Calculated properties

Formula	Space group	Method	Remark	Formation energy referenced to the I212121 phases of HfGeSiN₄ and HfZrSiN₄ [meV per atom]
Hf₂ZrGeSi₂N₈	C2, monoclinic	GGA-PBE	doubtful: the cell and its end members may not have kept one structure	26.97